Calculated properties

KIrSe2 (space group R-3m); LDA (VWN); electron effective mass: 0.29 m_0
SiH3Cl (space group Cmc21), at 1 GPa; r2SCAN+D3(BJ) (remark: doubtful); electron effective mass: 0.97 m_0
LiLaTe2 (space group R-3m); HSE06 hybrid DFT; electron effective mass: 0.38 m_0
C12H16NiO2S8 (space group P-1), at 4 GPa; r2SCAN+D3(BJ) (remark: doubtful); electron effective mass: 1.61 m_0